Simulation summary

With HSE, we obtain for Cs5AgPoO2 (P4/mmm) a computed minimum direct energy gap of 2.14 eV, a computed E_g^SOC of 1.80 eV and a computed lowest direct bandgap including spin-orbit interaction of 1.81 eV.
Calculations on C4H2N3S2 (No. 2) with HSE yield a computed minimum direct energy gap of 0.99 eV and a computed E_g^SOC of 0.92 eV.
With HSE, we obtain for MgZrTeO6 (No. 163) a computed minimum direct energy gap of 4.75 eV, a computed E_g^SOC of 4.76 eV and a computed lowest direct bandgap including spin-orbit interaction of 4.76 eV.
Calculations on RbNa2GeF8 (P2/m) with HSE yield a computed minimum direct energy gap of 4.39 eV.
Calculations on Ba2H2Po (No. 139) with HSE yield a computed minimum direct energy gap of 2.15 eV, a computed E_g^SOC of 1.45 eV and a computed lowest direct bandgap including spin-orbit interaction of 1.46 eV.
Calculations on NaSnICl2 (No. 11) with HSE yield a computed minimum direct energy gap of 3.58 eV, a computed E_g^SOC of 3.36 eV and a computed lowest direct bandgap including spin-orbit interaction of 3.44 eV.
Calculations on CaSnS2 (No. 11) with r2SCAN+rVV10 yield a computed minimum direct energy gap of 0.63 eV and a computed E_g^SOC of 0.59 eV.
With HSE, we obtain for Na2TeO4 (Pbcn) a computed minimum direct energy gap of 3.89 eV, a computed E_g^SOC of 3.90 eV and a computed lowest direct bandgap including spin-orbit interaction of 3.90 eV.